Computed values

When Cu2Cd4ZnInS8 (P-42m) is calculated with DFT (r2SCAN), the bulk modulus is 67 GPa.